First-principles data

Sr4Zn3Ge (strontium zinc germanide) in Pmm2, neutral Zn-site vacancy (site 1 of 3), simulation box of 32 atoms | r²SCAN | density of states within about 0.4 eV of the Fermi energy 0.680 states/eV per atom
Ca2Pd2Cu4P5 (calcium palladium copper phosphide) in I4/mmm | r²SCAN | density of states within about 0.4 eV of the Fermi energy 0.278 states/eV per atom
HfZrCS in P63mc, Cl substituting for S, 1 in 8 | r²SCAN | density of states within about 0.4 eV of the Fermi energy 0.249 states/eV per atom
La4GeAs2 in I-42d, Cu dopant on a Ge site, 1 out of 4 | LDA | density of states within about 0.4 eV of the Fermi energy 0.820 states/eV per atom
Ba2Ta5O9 (barium tantalum oxide) in P4/mmm, N dopant on an O site (site 1 of 4), 1 out of 18 | r²SCAN | density of states within about 0.4 eV of the Fermi energy 0.137 states/eV per atom
Y21Se12Cl2 in P1, near configuration | HSE06 | density of states within about 0.4 eV of the Fermi energy 0.562 states/eV per atom
HfTiVTa2C5 in Pm | optB88-vdW | density of states within about 0.4 eV of the Fermi energy 0.334 states/eV per atom
Mg3IrZn8 in P3m1 | MS-B86bl | density of states within about 0.4 eV of the Fermi energy 0.266 states/eV per atom
Ir2Pd3 intermetallic in R-3m | PBEsol | density of states within about 0.4 eV of the Fermi energy 1.246 states/eV per atom
SrZn4Si3 (strontium zinc silicide) in P4/mmm, neutral Zn-site vacancy, simulation box of 32 atoms | PBEsol | density of states within about 0.4 eV of the Fermi energy 0.247 states/eV per atom
Mg2NiSi (magnesium nickel silicide) in P63/mmc | LDA | density of states within about 0.4 eV of the Fermi energy 0.303 states/eV per atom
TiNbGe in P4/nmm | r²SCAN | density of states within about 0.4 eV of the Fermi energy 0.643 states/eV per atom